Computed values

With RPBE + transition-state theory with a kT/h prefactor, we obtain for a near-interface Ga-O bond (regular, non-defective) in the Al₂O₃/In₀.₅Ga₀.₅As(110) stack (0.0 Å into the amorphous Al2O3 from interface 1, the upper (110) face of In0.5Ga0.5As against Al2O3, total charge 0, reaction: Ga-O + H2 → Ga-H + H-O) (remark: one path at one site in one model; not checked against measurements) a common logarithm of the forward rate coefficient in s⁻¹, with zero-point correction, at 125 °C of 4.2 and a common logarithm of the forward rate coefficient in s⁻¹, with zero-point correction, at 400 °C of 8.0.
With HISS + transition-state theory with a kT/h prefactor, we obtain for an unsaturated bond on a Si atom bonded to three other Si atoms, close to the interface of HfSiO₄ on Si(001) (0.5 Å into the Si from interface 2, the lower (001) face of Si against HfSiO4, total charge 0, reaction: Si• + HCl → Si-Cl + H) (remark: one path at one site in one model; a route with other bond changes is lower; the released atom ends up bonded, not free; not checked against measurements) a common logarithm of the forward rate coefficient in s⁻¹, with zero-point correction, at 125 °C of 4.4, a common logarithm of the forward rate coefficient in s⁻¹, with zero-point correction, at 400 °C of 8.1, a zero-point-corrected log10 of the reverse reaction rate in s⁻¹ at 125 °C of -14.3 and a zero-point-corrected log10 of the reverse reaction rate in s⁻¹ at 400 °C of -2.9.
Calculations on a dangling bond of N3≡Ga• type near the SiO₂ interface with both polar faces of GaN (0.7 Å into the GaN from interface 1, the Ga face, (0001), of GaN against SiO2, total charge 0, reaction: among the atoms of Ga-H + NH3, a step that breaks Ga-H and N-H and forms Ga-N and H-H) with r²SCAN+rVV10 + transition-state theory with a kT/h prefactor (remark: one path at one site in one model; a more direct path may be much lower; not checked against measurements) yield a common logarithm of the forward rate coefficient in s⁻¹, with zero-point correction, at 125 °C of -5.4, a common logarithm of the forward rate coefficient in s⁻¹, with zero-point correction, at 400 °C of 2.3, a zero-point-corrected log10 of the reverse reaction rate in s⁻¹ at 125 °C of 8.3 and a zero-point-corrected log10 of the reverse reaction rate in s⁻¹ at 400 °C of 10.4.
With HSE06 + transition-state theory with a kT/h prefactor, we obtain for the Si dangling bond with one Ge, one O and one Si neighbour near the interface of HfO₂/SiO₂ on (001)-oriented Si₀.₅Ge₀.₅ strained to Si (0.4 Å into the Si0.5Ge0.5 from interface 4, the lower (001) face of Si0.5Ge0.5 against SiO2, total charge 0, reaction: Si-H + HF → Si-F + H2) (remark: one path at one site in one model; an end point may not be fully relaxed; not checked against measurements) a common logarithm of the forward rate coefficient in s⁻¹, with zero-point correction, at 125 °C of -6.7, a common logarithm of the forward rate coefficient in s⁻¹, with zero-point correction, at 400 °C of 1.5, a zero-point-corrected log10 of the reverse reaction rate in s⁻¹ at 125 °C of -19.6 and a zero-point-corrected log10 of the reverse reaction rate in s⁻¹ at 400 °C of -6.1.
With HISS + transition-state theory with a kT/h prefactor, we obtain for an O vacancy near the interface of amorphous Al2O3 on monolayer MoS2 (2.1 Å into the amorphous Al2O3 from interface 1, total charge +1, reaction: H in the O vacancy → the vacancy + H on a nearby anion) (remark: one path at one site in one model; an end point may not be fully relaxed; may include a change elsewhere in the stack; not checked against measurements) a common logarithm of the forward rate coefficient in s⁻¹, with zero-point correction, at 125 °C of -18.5, a common logarithm of the forward rate coefficient in s⁻¹, with zero-point correction, at 400 °C of -5.5, a zero-point-corrected log10 of the reverse reaction rate in s⁻¹ at 125 °C of -6.4 and a zero-point-corrected log10 of the reverse reaction rate in s⁻¹ at 400 °C of 1.7.
Calculations on a regular Si-N bond close to the interface between nitrided SiO₂ and polar-face 4H-SiC (1.6 Å into the amorphous SiO2 from interface 1, the Si face, (0001), of 4H-SiC against nitrided SiO2, total charge 0, reaction: Si-N + H2O → Si-OH + H-N) with r²SCAN + transition-state theory with a kT/h prefactor (remark: one path at one site in one model; may include a change elsewhere in the stack; not checked against measurements) yield a common logarithm of the forward rate coefficient in s⁻¹, with zero-point correction, at 125 °C of -2.2, a common logarithm of the forward rate coefficient in s⁻¹, with zero-point correction, at 400 °C of 4.2, a zero-point-corrected log10 of the reverse reaction rate in s⁻¹ at 125 °C of 2.2 and a zero-point-corrected log10 of the reverse reaction rate in s⁻¹ at 400 °C of 6.8.
Calculations on an unsaturated bond on a Ge atom bonded to three other Ge atoms, close to the interface of Al₂O₃ on Ge(001) (0.6 Å into the Ge from interface 2, the lower (001) face of Ge against Al2O3, total charge 0, reaction: among the atoms of Ge• + HCl, a step that breaks O-Al, Al-Cl, O-H and Al-Cl and forms Ge-Cl, Ge-H and Al-O) with HSE06 + transition-state theory with a kT/h prefactor (remark: one path at one site in one model; a more direct path may be much lower; not checked against measurements) yield a common logarithm of the forward rate coefficient in s⁻¹, with zero-point correction, at 125 °C of -20.9, a common logarithm of the forward rate coefficient in s⁻¹, with zero-point correction, at 400 °C of -6.9, a zero-point-corrected log10 of the reverse reaction rate in s⁻¹ at 125 °C of 4.4 and a zero-point-corrected log10 of the reverse reaction rate in s⁻¹ at 400 °C of 8.1.
Calculations on a normal Si-N bond close to the Si(001)/Si₃N₄ interface (1.8 Å into the amorphous Si3N4 from interface 1, total charge 0, reaction: among the atoms of Si-N + H2O, a step that breaks Si-N and O-H and forms Si-O and N-H) with HISS + transition-state theory with a kT/h prefactor (remark: one path at one site in one model; a more direct path may be much lower; more than one step, with one saddle converged; not checked against measurements) yield a common logarithm of the forward rate coefficient in s⁻¹, with zero-point correction, at 125 °C of -4.4, a common logarithm of the forward rate coefficient in s⁻¹, with zero-point correction, at 400 °C of 2.9, a zero-point-corrected log10 of the reverse reaction rate in s⁻¹ at 125 °C of -8.5 and a zero-point-corrected log10 of the reverse reaction rate in s⁻¹ at 400 °C of 0.5.
Calculations on a near-interface Si dangling bond with one Si–Si and two Si–O back bonds in a stack of SiO₂ on Si₀.₇₅Ge₀.₂₅(110) coherently strained to Si (1.4 Å into the amorphous SiO2 from interface 1, total charge 0, reaction: Si-Cl + H2O → Si-OH + HCl) with HSE06 + transition-state theory with a kT/h prefactor (remark: one path at one site in one model; a higher saddle may be missing; not checked against measurements) yield a common logarithm of the forward rate coefficient in s⁻¹, with zero-point correction, at 125 °C of -0.1, a common logarithm of the forward rate coefficient in s⁻¹, with zero-point correction, at 400 °C of 5.4, a zero-point-corrected log10 of the reverse reaction rate in s⁻¹ at 125 °C of -1.4 and a zero-point-corrected log10 of the reverse reaction rate in s⁻¹ at 400 °C of 4.7.
With HISS + transition-state theory with a kT/h prefactor, we obtain for an O vacancy near the interface of monoclinic HfO2(001) on amorphous SiO2 (0.8 Å into the monoclinic HfO2 from interface 2, total charge +2, reaction: H in the O vacancy + H on a nearby anion → the vacancy + H2) (remark: one path at one site in one model; not checked against measurements) a common logarithm of the forward rate coefficient in s⁻¹, with zero-point correction, at 125 °C of -3.5 and a common logarithm of the forward rate coefficient in s⁻¹, with zero-point correction, at 400 °C of 3.4.
With RPBE + transition-state theory with a kT/h prefactor, we obtain for an unsaturated bond on a Ge atom bonded to three other Ge atoms, close to the interface of GeO₂ on Ge(001) (0.9 Å into the Ge from interface 1, total charge 0, reaction: among the atoms of Ge• + NH3, a step that breaks Ge-Ge and N-H and forms Ge-H and Ge-N) (remark: one path at one site in one model; a more direct path may be much lower; may include a change elsewhere in the stack; more than one step, with one saddle converged; not checked against measurements) a common logarithm of the forward rate coefficient in s⁻¹, with zero-point correction, at 125 °C of -16.7 and a common logarithm of the forward rate coefficient in s⁻¹, with zero-point correction, at 400 °C of -4.4.
Calculations on a near-interface N dangling bond with mixed back bonds (two Si, one Ga) for Si₃N₄ on polar-oriented Al₀.₂₅Ga₀.₇₅N (1.4 Å into the amorphous Si3N4 from interface 1, the metal face, (0001), of Al0.25Ga0.75N against Si3N4, total charge 0, reaction: N-H + H′2 → N-H′ + HH′) with r²SCAN + transition-state theory with a kT/h prefactor (remark: one path at one site in one model; more than one step, with one saddle converged; not checked against measurements) yield a common logarithm of the forward rate coefficient in s⁻¹, with zero-point correction, at 125 °C of -6.7, a common logarithm of the forward rate coefficient in s⁻¹, with zero-point correction, at 400 °C of 1.6, a zero-point-corrected log10 of the reverse reaction rate in s⁻¹ at 125 °C of -6.7 and a zero-point-corrected log10 of the reverse reaction rate in s⁻¹ at 400 °C of 1.6.
Calculations on the nitrogen dangling bond with two Si back-bond neighbors near the interface between nitrided SiO₂ and Si(110) (0.3 Å into the amorphous SiO2 from interface 2, total charge 0, reaction: N-H → bare N + H on a nearby anion) with r²SCAN + transition-state theory with a kT/h prefactor (remark: one path at one site in one model; not checked against measurements) yield a common logarithm of the forward rate coefficient in s⁻¹, with zero-point correction, at 125 °C of -14.9 and a common logarithm of the forward rate coefficient in s⁻¹, with zero-point correction, at 400 °C of -3.3.
With HSE06 + transition-state theory with a kT/h prefactor, we obtain for N vacancy close to the GaN(0001)/Al₂SiO₅ interface (0.8 Å into the GaN from interface 2, the N face, (000-1), of GaN against Al2SiO5, total charge +1, reaction: among the atoms of the N vacancy + H2, a step that breaks Ga-H and Si-H and forms Ga-H and Si-H) (remark: one path at one site in one model; a more direct path may be much lower; not checked against measurements) a common logarithm of the forward rate coefficient in s⁻¹, with zero-point correction, at 125 °C of 0.5, a common logarithm of the forward rate coefficient in s⁻¹, with zero-point correction, at 400 °C of 5.8, a zero-point-corrected log10 of the reverse reaction rate in s⁻¹ at 125 °C of 0.5 and a zero-point-corrected log10 of the reverse reaction rate in s⁻¹ at 400 °C of 5.8.
Calculations on a regular Hf-O bond near the interface of HfO2 on Si(001) (1.7 Å into the amorphous HfO2 from interface 1, the upper (001) face of Si against HfO2, total charge 0, reaction: Hf-O + NH3 → Hf-NH2 + H-O) with r²SCAN+rVV10 + transition-state theory with a kT/h prefactor (remark: one path at one site in one model; the bonds that change differ from those named; not checked against measurements) yield a common logarithm of the forward rate coefficient in s⁻¹, with zero-point correction, at 125 °C of -5.4, a common logarithm of the forward rate coefficient in s⁻¹, with zero-point correction, at 400 °C of 2.3, a zero-point-corrected log10 of the reverse reaction rate in s⁻¹ at 125 °C of 7.1 and a zero-point-corrected log10 of the reverse reaction rate in s⁻¹ at 400 °C of 9.7.
With HISS + transition-state theory with a kT/h prefactor, we obtain for a Si dangling bond (back-bonded to two Ge and one O) near the HfO₂/SiO₂/Si₀.₇₅Ge₀.₂₅(001) interface with Si₀.₇₅Ge₀.₂₅ strained to Si (0.4 Å into the Si0.75Ge0.25 from interface 4, the lower (001) face of Si0.75Ge0.25 against SiO2, total charge +1, reaction: Si-H → H in one of that atom's back bonds) (remark: one path at one site in one model; a carrier stays in the bands, so the reacting atoms have another charge; the same calculation in HSE06 missed its lab check) a common logarithm of the forward rate coefficient in s⁻¹, with zero-point correction, at 125 °C of -14.0 and a common logarithm of the forward rate coefficient in s⁻¹, with zero-point correction, at 400 °C of -2.7.
Calculations on a Si₂Ge-back-bonded Ge dangling bond near the interface of SiO₂ with strain-free Si₀.₅Ge₀.₅(001) (0.5 Å into the Si0.5Ge0.5 from interface 2, total charge -1, reaction: Ge-H + H in a bond of the channel → bare Ge + H2) with HISS + transition-state theory with a kT/h prefactor (remark: one path at one site in one model; the bonds that change differ from those named; may include a change elsewhere in the stack; the same calculation in HSE06 missed its lab check) yield a common logarithm of the forward rate coefficient in s⁻¹, with zero-point correction, at 125 °C of -1.4, a common logarithm of the forward rate coefficient in s⁻¹, with zero-point correction, at 400 °C of 4.7, a zero-point-corrected log10 of the reverse reaction rate in s⁻¹ at 125 °C of -6.9 and a zero-point-corrected log10 of the reverse reaction rate in s⁻¹ at 400 °C of 1.4.
Calculations on a normal Al-O bond in the near-interface region of the Al₂O₃/4H-SiC(0001) stack (1.3 Å into the amorphous Al2O3 from interface 1, the Si face, (0001), of 4H-SiC against Al2O3, total charge 0, reaction: Al-O + H2 → Al-H + H-O) with HISS + transition-state theory with a kT/h prefactor (remark: one path at one site in one model; the bonds that change differ from those named; not checked against measurements) yield a common logarithm of the forward rate coefficient in s⁻¹, with zero-point correction, at 125 °C of -3.3, a common logarithm of the forward rate coefficient in s⁻¹, with zero-point correction, at 400 °C of 3.6, a zero-point-corrected log10 of the reverse reaction rate in s⁻¹ at 125 °C of 8.6 and a zero-point-corrected log10 of the reverse reaction rate in s⁻¹ at 400 °C of 10.6.
With HISS + transition-state theory with a kT/h prefactor, we obtain for near-interface Si dangling bond (back bonds: 2 Si, 1 O) in Al₂O₃ on Si(001) (0.6 Å into the Si from interface 2, the lower (001) face of Si against Al2O3, total charge 0, reaction: Si-F + H2O → Si-OH + HF) (remark: one path at one site in one model; an end point may not be fully relaxed; not checked against measurements) a common logarithm of the forward rate coefficient in s⁻¹, with zero-point correction, at 125 °C of -12.7 and a common logarithm of the forward rate coefficient in s⁻¹, with zero-point correction, at 400 °C of -2.0.
With HSE06 + transition-state theory with a kT/h prefactor, we obtain for a regular Si-Si bond adjacent to the SiO₂-on-relaxed-Si₀.₂₅Ge₀.₇₅(001) interface (0.7 Å into the Si0.25Ge0.75 from interface 2, total charge 0, reaction: Si-Si + HF → Si-F + H-Si) (remark: one path at one site in one model; not checked against measurements) a common logarithm of the forward rate coefficient in s⁻¹, with zero-point correction, at 125 °C of -8.3, a common logarithm of the forward rate coefficient in s⁻¹, with zero-point correction, at 400 °C of 0.6, a zero-point-corrected log10 of the reverse reaction rate in s⁻¹ at 125 °C of -8.5 and a zero-point-corrected log10 of the reverse reaction rate in s⁻¹ at 400 °C of 0.5.
With HSE06 + transition-state theory with a kT/h prefactor, we obtain for an O vacancy near the interface of amorphous La2O3 on amorphous SiO2 (1.2 Å into the amorphous SiO2 from interface 1, total charge 0, reaction: Si-Si + H2O → Si-OH + H-Si) (remark: one path at one site in one model; a route with other bond changes is lower; the reactants have a lower arrangement; not checked against measurements) a common logarithm of the forward rate coefficient in s⁻¹, with zero-point correction, at 125 °C of -6.6 and a common logarithm of the forward rate coefficient in s⁻¹, with zero-point correction, at 400 °C of 1.6.
Calculations on an O vacancy near the interface of amorphous SiO2 on monolayer MoS2 (2.5 Å into the amorphous SiO2 from interface 1, total charge 0, reaction: Si-Si + NH3 → Si-NH2 + H-Si) with RPBE + transition-state theory with a kT/h prefactor (remark: one path at one site in one model; not checked against measurements) yield a common logarithm of the forward rate coefficient in s⁻¹, with zero-point correction, at 125 °C of -7.6, a common logarithm of the forward rate coefficient in s⁻¹, with zero-point correction, at 400 °C of 1.0, a zero-point-corrected log10 of the reverse reaction rate in s⁻¹ at 125 °C of -19.7 and a zero-point-corrected log10 of the reverse reaction rate in s⁻¹ at 400 °C of -6.2.
Calculations on an O vacancy near the a-Al₂O₃/SnO(001) interface (1.7 Å into the amorphous Al2O3 from interface 1, total charge 0, reaction: the O vacancy + H2 → 2 H on its cations) with HISS + transition-state theory with a kT/h prefactor (remark: one path at one site in one model; not checked against measurements) yield a common logarithm of the forward rate coefficient in s⁻¹, with zero-point correction, at 125 °C of 1.1, a common logarithm of the forward rate coefficient in s⁻¹, with zero-point correction, at 400 °C of 6.2, a zero-point-corrected log10 of the reverse reaction rate in s⁻¹ at 125 °C of -9.5 and a zero-point-corrected log10 of the reverse reaction rate in s⁻¹ at 400 °C of -0.1.
With HSE06 + transition-state theory with a kT/h prefactor, we obtain for an In DB (neighbors: 2 P, 1 O) near the Al₂O₃/InP(001) interface (In-terminated InP) (0.4 Å into the InP from interface 2, the lower cation-terminated (001) face of InP against Al2O3, total charge +1, reaction: In-H + H on an anion → bare In + H2) (remark: one path at one site in one model; not checked against measurements) a common logarithm of the forward rate coefficient in s⁻¹, with zero-point correction, at 125 °C of 4.2 and a common logarithm of the forward rate coefficient in s⁻¹, with zero-point correction, at 400 °C of 8.0.
With r²SCAN + transition-state theory with a kT/h prefactor, we obtain for an interface-adjacent O vacancy for o-Hf₀.₅Zr₀.₅O₂(100) on a-SiO₂ (3.0 Å into the orthorhombic Hf0.5Zr0.5O2 from interface 1, total charge +2, reaction: H in the O vacancy + H on a nearby anion → the vacancy + H2) (remark: one path at one site in one model; the reactants have a lower arrangement; not checked against measurements) a common logarithm of the forward rate coefficient in s⁻¹, with zero-point correction, at 125 °C of 8.1 and a common logarithm of the forward rate coefficient in s⁻¹, with zero-point correction, at 400 °C of 10.3.
Calculations on a •O=Hf2 center near the interface of a-HfO₂ with single-layer MoS₂ (1.4 Å into the amorphous HfO2 from interface 2, total charge 0, reaction: O-H + H′2 → O-H′ + HH′) with RPBE + transition-state theory with a kT/h prefactor (remark: one path at one site in one model; not checked against measurements) yield a common logarithm of the forward rate coefficient in s⁻¹, with zero-point correction, at 125 °C of -1.7, a common logarithm of the forward rate coefficient in s⁻¹, with zero-point correction, at 400 °C of 4.5, a zero-point-corrected log10 of the reverse reaction rate in s⁻¹ at 125 °C of -2.4 and a zero-point-corrected log10 of the reverse reaction rate in s⁻¹ at 400 °C of 4.1.
Calculations on a near-interface Ga dangling bond backed by three N, HfO₂ on GaN(0001) (0.7 Å into the GaN from interface 1, the Ga face, (0001), of GaN against HfO2, total charge 0, reaction: Ga-H + H′2 → Ga-H′ + HH′) with HISS + transition-state theory with a kT/h prefactor (remark: one path at one site in one model; not checked against measurements) yield a common logarithm of the forward rate coefficient in s⁻¹, with zero-point correction, at 125 °C of -6.2, a common logarithm of the forward rate coefficient in s⁻¹, with zero-point correction, at 400 °C of 1.8, a zero-point-corrected log10 of the reverse reaction rate in s⁻¹ at 125 °C of -6.2 and a zero-point-corrected log10 of the reverse reaction rate in s⁻¹ at 400 °C of 1.8.